When the aqueous cleavage of the Si-N bond of Si(OSi(OH)3)(OH)2-NHSiH3 (a cluster model of nitride with silica on it) by water (helped by H3PO4) (explicit solvation by 3 further H2O, 1 mol dm⁻³ etchant, by an associative mechanism) is calculated with ωB97M-V/C-PCM//B3LYP-D4 (remark: this method missed its lab check), the ΔG of the reactant complex vs. separated reactants (25 °C) is 14.0 kJ mol⁻¹, the relative Gibbs energy of TS1 (Si-O formation, 25 °C, separated reactants taken as zero) is 37.7 kJ mol⁻¹, the Gibbs free energy change for forming the intermediate adduct from the separated reactants at 25 °C is 22.4 kJ mol⁻¹, the ΔG_TS2 (Si-N breaking + H transfer, T = 25 °C, relative to the free reactants) is 33.9 kJ mol⁻¹ and the product-complex free energy at 25 °C, referenced to the free reactants is -42.1 kJ mol⁻¹.
We ran ωB97M-V/C-PCM//B3LYP-D4 with no outer waters and a literature proton hydration energy on the aqueous half-reaction [Cu(C2H3N3)(H2O)5]²⁺ + e⁻ ⇌ [Cu(C2H3N3)(H2O)2]⁺ + 3 H2O (ligand, in any protonation state: 1,2,4-triazole) (remark: the same calculation in ωB97M-V/SMD missed its lab check) and found that its standard half-cell reduction potential versus SHE is 0.88 V.
When one impact of a neutral 25 eV Ar atom on Si(100)-(2×1) surface with all dimers doubly occupied by H (one per dimer atom) (incident along the normal, on a line that passes 0.35 Å from H 1.4 Å above the top and 0.28 Å from Si at the top, slab at 0 K, depths below the host's highest atom, negative above it) is calculated with r2SCAN molecular dynamics (remark: one trajectory, not a mean), the rise in potential energy 34.7 fs into the simulation is 10.73 eV, the rise in potential energy 56.9 fs into the simulation is 13.70 eV, the rise in potential energy 116.4 fs into the simulation is 19.16 eV, the rise in potential energy 182.6 fs into the simulation is 17.26 eV, the rise in potential energy 291.3 fs into the simulation is 14.93 eV and the rise in potential energy 353.5 fs into the simulation is 13.60 eV.
When MoO2Cl2 adsorbed on a full inhibitor layer of thiophene (bound by thiophene → C4H4S*; 2.6 per nm²), less one molecule per cell, on bare Mo(110) (1.54 nm² cell, gas at 10 Pa) is calculated with transition-state theory on optB88-vdW//r2SCAN+rVV10 (remark: not checked against measurements; with estimated vibrations), the log10 of the equilibrium site occupancy (fraction of sites) by the intact molecule at 400 °C, neglecting reactions is 0.0.